LAK on r2SCAN geometries gives Al-site-doped AlP (F-43m) with 3.8×10²⁰ Cd atoms per cm³ (1.56% of that sublattice) (neutral dopants arranged periodically, fixed undoped r2SCAN cell, without spin-orbit interaction) (remark: not checked against measurements; its carriers are neither clearly free nor bound; the valence band edge is ill-defined) a calculated centre of gravity of the majority-spin impurity band in the band gap above the top of the valence band of 0.07 eV, a calculated lower edge of the spin-up (majority) impurity band in the bandgap relative to EV of 0.04 eV, a calculated energy from the top of the valence band to the top of the majority-spin impurity band within the bandgap of 0.14 eV, a fractional occupation of the majority-spin impurity band in the band gap of 79 %, a percentage cadmium character of the dopant-induced in-gap band in the majority spin channel of 8 % and a combined contribution of the sites adjacent to the Cd dopant to the spin-majority defect band in the gap of 32 %.
r2SCAN on r2SCAN+rVV10 geometries predicts that Tc-doped 2H-WSe2 (P63/mmc) with 4.17% of W sites substituted (6.7×10²⁰ cm⁻³) (no SOC, bulk layered, periodic neutral dopants at the undoped r2SCAN+rVV10 lattice constants, mm2 site) (remark: not checked against measurements; another form is close in energy, and other methods may prefer it) has a calculated centre of gravity of the majority-spin impurity band in the band gap above the top of the valence band of 0.74 eV, a calculated lower edge of the spin-up (majority) impurity band in the bandgap relative to EV of 0.58 eV, a calculated energy from the top of the valence band to the top of the majority-spin impurity band within the bandgap of 0.82 eV, a fractional occupation of the majority-spin impurity band in the band gap of 100 %, a percentage technetium character of the dopant-induced in-gap band in the majority spin channel of 30 % and a combined contribution of the sites adjacent to the Tc dopant to the spin-majority defect band in the gap of 15 %.